Simulation summary

Task: estimate the optB88-vdW//rev-vdW-DF2 result for the dissociation of adsorbed BH₂Br into adsorbed BH₂ and Br on Mo(110) (remark: not checked against measurements).
Answer: ΔrE for separately adsorbed species -1.03 eV

Q: What does LAK on r2SCAN geometries give for an O atom (bonded to 4 Zn at 1.95 to 2.07 Å) in non-crystalline In–Ga–Zn oxide with [In]:[Ga]:[Zn] = 1:1:2 (undefected host, quenched structure no. 6) (remark: such values missed their lab check; a learned potential made the glass)?
A: The ¹⁷O quadrupole coupling constant (C_Q) is -2.51 MHz.

Q: What does CCSD(T)//ωB97X-D3(BJ) give for the dissociative (e,2e) reaction of gas-phase SiHFI₂ leading to neutral SiHI₂ and the F⁺ ion (remark: not checked against measurements)?
A: The thermochemical threshold at 0 K is 23.66 eV.

Q: What does transition-state theory on r2SCAN+rVV10 give for Si2Cl6 adsorbed on a full inhibitor layer of butanethiol (bound by BuSH → C4H9S* + ½ H2; 6.1 per nm²), less one molecule per cell, on bare Cu(111) (1.48 nm² cell, gas at 10 Pa) (remark: not checked against measurements; with estimated vibrations)?
A: The log10 of the equilibrium site occupancy (fraction of sites) by the intact molecule at 400 °C, neglecting reactions is -9.6.

Q: What does r2SCAN meta-GGA give for a Ga atom (bonded to 4 O; to 5 O without the defect; 3.46 Å from the defect) at an O vacancy holding two H (charge 0; as two H on metals; the missing O was bonded to 1 In and 3 Ga; nearest metals Ga at 2.1 Å, Ga at 2.1 Å, In at 2.3 Å, Ga at 2.8 Å and In at 3.5 Å) in amorphous In-Ga oxide (In:Ga = 1:5) (remark: such values missed their lab check; a learned potential made the glass)?
A: The ⁷¹Ga QCC (C_Q) is -26.1 MHz and the η (EFG) is 0.35.

Q: What does r2SCAN+rVV10 give for SiH2(NEt2)2 adsorbed on α-quartz SiO2(0001) with 9.7 geminal silanols per nm² (molecular adsorbate, areal density 0.70 nm⁻²)?
A: The net charge of the adsorbed species by Bader partitioning is 0.11 e and the change in vacuum level on adsorption is -0.86 eV.

Q: What does ωB97M-V//ωB97X-D3(BJ) give for the gas-phase dissociation Se(SiMe3)Cl⁺ → Se(SiMe3) + Cl⁺ (remark: not checked against measurements)?
A: The dissociation energy D_0 is 7.28 eV.

Task: estimate the PBE0-D3(BJ)//ωB97X-D3(BJ) result for the gas-phase dissociative electron attachment e⁻ + HfCl4(PMe3) → HfCl4⁻ + PMe3 (remark: not checked against measurements).
Answer: thermochemical threshold at 0 K 0.01 eV

Task: estimate the PBEsol ΔSCF on r2SCAN+rVV10 geometries result for an N atom (in C6H16HfN2; bonded to 2 C and Hf) of the adsorbed product of the step O-H* + O-Hf(NEtMe)3* → (O)2Hf(NEtMe)2* + HNEtMe (earlier: Hf(NEtMe)4 binds at O-H and loses NEtMe as HNEtMe) on monoclinic HfO₂(001) hydroxylated to 7.6 bridged OH groups/nm² (adsorbed at a surface density of 0.95 × 10¹⁴ per cm²) (remark: not checked against measurements; the product may have lower forms).
Answer: N 1s binding energy shift vs. N bound to 2 C and Hf in gaseous TEMAH -0.14 eV

Q: What does PBE0-D3(BJ) give for gaseous BCl3(thf) (thf: tetrahydrofuran)?
A: The shortest B–Cl bond distance between the central atom and a ligand is 1.816 angstrom, the d_max(B-Cl), center to ligand is 1.838 angstrom, the coordination bond length B-O, central atom to ligand is 1.574 angstrom, the intrinsic atomic orbital charge on the central B is 0.18 e and the QTAIM charge on the central B is 2.09 e.

Task: estimate the HSE06 on r2SCAN geometries result for an O atom (neighbours Ga at 1.82 Å (which has 4 O), Zn at 2.07 Å (5 O), In at 2.10 Å (6 O); 2.65 Å from the defect) at interstitial H (charge -1; as H on metal; nearest metals In at 1.7 Å, In at 2.1 Å, In at 3.1 Å, Ga at 3.2 Å and Ga at 3.4 Å) in non-crystalline In–Ga–Zn oxide with [In]:[Ga]:[Zn] = 4:1:1 (remark: such values missed their lab check; a learned potential made the glass; usually not the lowest form at this charge).
Answer: ¹⁷O quadrupole coupling constant (C_Q) 6.31 MHz and η (EFG) 0.21

Q: What does scalar-relativistic r2SCAN give for the neon–titanium neutral-atom pair in isolation (in the lowest electronic state located)?
A: The splitting between the two lowest-energy electron configurations found (R = 0.125 Å) is 0.20 eV, the splitting between the two lowest-energy electron configurations found (R = 0.15 Å) is 0.24 eV, the splitting between the two lowest-energy electron configurations found (R = 0.2 Å) is 0.12 eV, the splitting between the two lowest-energy electron configurations found (R = 0.45 Å) is 0.26 eV, the splitting between the two lowest-energy electron configurations found (R = 0.6 Å) is 0.94 eV and the splitting between the two lowest-energy electron configurations found (R = 0.7 Å) is 0.23 eV.

Task: estimate the transition-state theory on CCSD(T)//PBE0-D3(BJ) result for the gas-phase reaction GaH2(nPr) → GaH3 + propene (remark: not checked against measurements).
Answer: log10 k_uni (s⁻¹) in the high-pressure limit at 200 °C -1.4, log10 k_uni (s⁻¹) in the high-pressure limit at 300 °C 1.1 and log10 k_uni (s⁻¹) in the high-pressure limit at 400 °C 2.8

Task: estimate the r2SCAN with spin–orbit coupling + Boltzmann transport with a constant relaxation time result for Ni1 O1 Zr3 (space group No. 63) (r²SCAN meta-GGA geometry, axes labelled b, c, a from longest to shortest) (remark: the same calculation in r2SCAN missed its lab check on Hall coefficients for a constant mean free path; a component's sign depends on the scattering that is assumed).
Answer: ordinary RH at 295 K (H ∥ a, low-field limit, negative if electron-like) -1.47 ×10⁻¹⁰ m³/C, ordinary Hall coefficient for B ∥ b and ωcτ ≪ 1 at 295 K (RH < 0 for electrons) -1.46 ×10⁻¹⁰ m³/C, ordinary Hall coefficient R0 in the low-field limit (T = 295 K, H ∥ c, negative for electrons) -0.847 ×10⁻¹⁰ m³/C and ordinary Hall coefficient R0 in the weak-field limit at 295 K, averaged over directions (negative for electron-like carriers) -1.26 ×10⁻¹⁰ m³/C

Task: estimate the CCSD(T)//ωB97X-D3(BJ) result for the gas-phase dissociative ionization e⁻ + SnMe(OH)2 → SnMe(OH) + OH⁺ + 2 e⁻ (remark: not checked against measurements).
Answer: thermochemical threshold at 0 K 15.34 eV

Q: What does rev-vdW-DF2 give for substitutional Pt at the Ni site 1.4 Å below the Al-terminated NiAl(100) surface?
A: The z(Pt) − z(top atoms of clean surface) is -0.90 angstrom, the distance of Pt from the ideal lattice position is 0.46 angstrom, the r(Pt–nearest Al) is 2.49 angstrom, the r(Pt–nearest Ni) is 2.90 angstrom, the Bader charge on Pt is -2.71 e and the maximum atomic displacement d_max in the host is 0.27 angstrom.

Task: estimate the transition-state theory on RPBE result for a single Pt adatom on Ru(0001), with a full layer of H in fcc hollows (remark: the same calculation in r2SCAN+rVV10 missed its lab check on barriers; the adatom is metastable, as it's lower once it enters or rearranges the surface; the prefactor is assumed, and may be tenfold off; only a scale, as the barrier is under 3 kT).
Answer: jump rate per path along the easiest diffusion direction at 25 °C 4.4e+12 s⁻¹, jump rate per path along the easiest diffusion direction at 100 °C 5.9e+12 s⁻¹, jump rate per path along the easiest diffusion direction at 250 °C 8.9e+12 s⁻¹ and jump rate per path along the easiest diffusion direction at 400 °C 1.2e+13 s⁻¹

Task: estimate the r2SCAN with spin–orbit coupling + Boltzmann transport with a constant mean free path result for Ta3Be2 (space group P4/mbm) (r2SCAN structure) (remark: not checked against measurements).
Answer: Δρ⊥/ρ0 (orbital, averaged over three axes, Bλ = 100 T·nm) 1.8 %, Δρ⊥/ρ0 (orbital, averaged over three axes, Bλ = 1000 T·nm) 39 %, three-axis-averaged longitudinal orbital magnetoresistance at Bλ = 100 T·nm 0.26 % and three-axis-averaged longitudinal orbital magnetoresistance at Bλ = 1000 T·nm 5.5 %

Q: What does DLPNO-CCSD(T)/CBS//B3LYP-D4 plus ωB97M-V/SMD solvation give for the aqueous reaction H11N5Si3 (SMILES N[Si]1(N)N[SiH2]N[SiH2]N1) + H3PO4 → Si(NH2)2(OP(O)(OH)2)(NHSiH2NHSiH2NH2) (undissociated solutes at 1 mol L⁻¹ in pure water, no explicit solvent molecules) (remark: checked against only a few measurements)?
A: The ΔG_rxn at 25 °C is -59.2 kJ mol⁻¹.

Q: What does ωB97M-V//ωB97X-D3(BJ) give for the gas-phase dissociative electron attachment e⁻ + Ni(OH)(Me-amd) → Ni(Me-amd)⁻ (rearranged) + OH (Me-amd: N,N'-dimethylacetamidinato) (remark: not checked against measurements; spin-contaminated; lacks the spin-orbit correction)?
A: The thermochemical threshold at 0 K is 3.44 eV.

Q: What does ωB97M-V//r2SCAN+rVV10 give for the reaction Si(nPr)Cl3 → Si(nPr)Cl2* + Cl* (Si(nPr)Cl3 = trichloro(propyl)silane) on amorphous Al2O3 with 7.2 OH per nm² (1.11 nm² cell) (remark: not checked against measurements; one patch of a glass that a learned potential made; the slab has a lower form)?
A: The reaction energy to the adsorbed products, relative to the separated reactants is -0.52 eV.

Task: estimate the HSE06-D3(BJ)//r2SCAN+rVV10 result for the etch step *Al + *NH2 + HF(g) + HF(g) → *Al-F + HF(g) + NH3(g) (HF turning NH2 into NH3, with a second HF as the proton's relay) on NH₂- and H-covered (101̄0) face of AlN (one NH₂ on each topmost aluminum, one H on each topmost nitrogen) (0.93 nm² supercell) (remark: the saddle covers only a later part of the step).
Answer: calculated energy gap Eg of the thin slab with its surface states at the transition state 4.76 eV

Task: estimate the HISS + transition-state theory with a kT/h prefactor result for an O dangling bond (backed by one Si) near the interface of SiO2 on Si(001) (model 2) (3.4 Å into the amorphous SiO2 from interface 2, total charge 0, reaction: O-H → bare O + H in a nearby bond) (remark: one path at one site in one model; an end point may not be fully relaxed; not checked against measurements).
Answer: log10 kf (kf in s⁻¹, ZPE-corrected) at 125 °C -34.4 and log10 kf (kf in s⁻¹, ZPE-corrected) at 400 °C -14.8

Task: estimate the rev-vdW-DF2 result for Fe/1H-NbS₂ monolayer with one upper-face S monovacancy (one Fe atom, no substrate) (remark: not checked against measurements; a trap on the path costs more to leave; assumes that the spin changes freely).
Answer: Ea for penetration of the sheet from above, from the landing site 1.27 eV and out-of-plane diffusion barrier across the sheet from the bottom side, from the landing site 1.73 eV